Calculated properties

KInI3 [R-3] was studied in N12, where its mh* (harmonic average over directions) equals 1.001 m₀, its modulus of rigidity (Hill average) equals 4.24 GPa, its aggregate Young's modulus Y (VRH) equals 11.26 GPa, its elastic constant C11 equals 17.27 GPa and its elastic constant C12 equals 8.29 GPa.
Within PBEsol, Sc3SbIn2F14 [Imm2] (at a pressure of 5 GPa) is found to have a mh* (harmonic average over directions) of 1.763 m₀.
Ca4Zr3O10 [I4/mmm] was studied in mBEEF, where its mh* (harmonic average over directions) equals 1.528 m₀.
CaTiF6 [Fm-3m] (biaxially strained by +1% in the (001) plane) was studied in r2SCAN (remark: doubtful), where its mh* (harmonic average over directions) equals 4.923 m₀.
KClF6 [R-3m] was studied in SCAN (remark: doubtful), where its mh* (harmonic average over directions) equals 4.948 m₀.
MgCu2SiSSe3 [Cm] (+1.6% biaxial strain in the (001) plane, other dimensions held) was studied in MS2, where its mh* (harmonic average over directions) equals 0.541 m₀.
Within r2SCAN, KCu2PO4 [I-42m] is found to have a mh* (harmonic average over directions) of 1.871 m₀.
Sr3WO6 [C2/m] was studied in MS2, where its mh* (harmonic average over directions) equals 2.662 m₀.
6H-SiC [P63mc] was studied in r2SCAN (remark: doubtful: the result may have an error that comes from the set-up or the analysis), where its mh* (harmonic average over directions) equals 0.601 m₀. In experiments on SiC (P63mc), the hole mass is 1 m_e (6H).
Within PBEsol, SrZrTi2O7 [C2] (cell parameters taken from CaZrTi2O7) is found to have a mh* (harmonic average over directions) of 1.854 m₀.
Within MS0, K3Tl2Br5 [I4/mmm] is found to have a mh* (harmonic average over directions) of 0.588 m₀.
Within vdW-DF, CaZrO3 [Amm2] is found to have a mh* (harmonic average over directions) of 1.624 m₀.
alpha-PbO (ε_[100] = +1%, uniaxial) was studied in LDA (remark: doubtful), where its mh* (harmonic average over directions) equals 2.044 m₀.
dimorphite (As4S3) (biaxially strained by -0.5% in the (001) plane) was studied in SCAN, where its mh* (harmonic average over directions) equals 1.885 m₀.
Within WC, CsKCa2Bi2 [P4mm] (remark: doubtful) is found to have a mh* (harmonic average over directions) of 2.686 m₀.
Within PBEsol, Rb2AgRhCl6 [Fm-3m] is found to have a mh* (harmonic average over directions) of 2.431 m₀.
Pb2SnZr3O9 [P4/mmm] (cell parameters taken from Pb2SnTi3O9) was studied in LDA, where its mh* (harmonic average over directions) equals 0.378 m₀.
UCd2P2O10 [C2/m] was studied in HLE17, where its mh* (harmonic average over directions) equals 1.718 m₀.
Within MVS, Sn3Si2GeN8 [Cm] (at 5 GPa) is found to have a mh* (harmonic average over directions) of 0.720 m₀.
Within PBEsol, post-perovskite MgGeO3 [Cmcm] (at 4 GPa) is found to have a mh* (harmonic average over directions) of 1.726 m₀.
Within r2SCAN+D3(BJ), C6H16B2Cl4N2 [P-1] (biaxially strained by +4.5% in the (001) plane) (remark: doubtful) is found to have a mh* (harmonic average over directions) of 4.685 m₀.
Within r2SCAN+rVV10+SOC, MgHg2ZnTe4 [P-4m2] (+1% axial strain along [001] at fixed cross-section) is found to have a mh* (harmonic average over directions) of 0.103 m₀.
Within PBEsol, Mg2SnSi2O8 [C2/m] (cell parameters taken from Mg2SnGe2O8) (remark: doubtful) is found to have a mh* (harmonic average over directions) of 2.652 m₀.
Within r2SCAN+D3(BJ)-ATM, BaSr2AlO4F [I4/mcm] (-2.4% biaxial (110) strain at constant perpendicular cell length) is found to have a mh* (harmonic average over directions) of 1.787 m₀, a total energy per atom referenced to zero strain of 14.36 meV atom⁻¹ and an average of the two in-plane principal stresses (tension taken as positive) of -6.911 GPa.